Simulation summary

Q: What does transition-state theory on rev-vdW-DF2//r2SCAN+rVV10 give for the reaction Ge2H5* → GeH2* + GeH3* (decomposition of an adsorbed fragment; the group's GeH3 moves to a surface Si atom that is bonded to its site, and its Ge atom bonds to a surface Si atom that is bonded to its site) at neighbouring atoms of two dimers in one row (Si-Ge2H5 and Si-H) on otherwise clean silicon (001)-(2×1) surface (2.36 nm² supercell) (remark: r2SCAN+rVV10 missed its lab check on barriers; a state with two lone dangling bonds may have a lower, spin-polarized form)?
A: The log10 of the rate constant of crossing the barrier in s⁻¹ (400 °C) is 10.3, the log10 of the rate constant of crossing the barrier in s⁻¹ (600 °C) is 10.8, the log10 of the rate constant of crossing the barrier in s⁻¹ (800 °C) is 11.1 and the log10 of the rate constant of crossing the barrier in s⁻¹ (1000 °C) is 11.4.